Simulation summary

- Al vacancy near the SiO2/polar-Al0.25Ga0.75N interfaces, 1.4 Å into Al0.25Ga0.75N from interface 2, N-polarity (000-1) face of Al0.25Ga0.75N touching SiO2, 4 bonds to N: HISS (remark: one site in one model; a metastable level in HSE06; the defect moves or rebonds away from this site; includes a wider rearrangement of the stack; the same calculation in HSE06 missed its lab check) transition level above valence band of Al0.25Ga0.75N (+1/-1) 2.15 eV
- a Si dangling bond (backed by three N) with added O near the interface of Si3N4 on the polar faces of Al0.25Ga0.75N, 1.0 Å into the amorphous Si3N4 from interface 2, the N face, (000-1), of Al0.25Ga0.75N against Si3N4: HSE06 (remark: one site in one model; a metastable level; a lower structure may be missing; the passivant also bonds to other atoms; its rebonding leaves an atom further out short of a bond; this method missed its lab check) transition level above valence band of Al0.25Ga0.75N (+1/0) 3.08 eV
- nitrogen vacancy (V_N) in the vicinity of the Al2O3/Al0.25Ga0.75N(0001) interface, 6.1 Å into Al0.25Ga0.75N from interface 2, N-face Al0.25Ga0.75N (000-1) / Al2O3, 4-fold Ga coordination: HSE06 (remark: one site in one model; this method missed its lab check) transition level above valence band of Al0.25Ga0.75N (+1/-1) 3.38 eV, transition level below conduction band of Al0.25Ga0.75N (+1/-1) 0.34 eV, transition level above valence band of amorphous Al2O3 (+1/-1) 4.43 eV, transition level below conduction band of amorphous Al2O3 (+1/-1) 1.01 eV